rhombohedral Y3Sc4N7 (space group R-3m, No. 166), R-3m order with 43% unlike pairs / PET-MAD-S 1.6 (machine-learned potential) (remark: without LO-TO splitting) / top zone-centre optical mode: 615 1/cm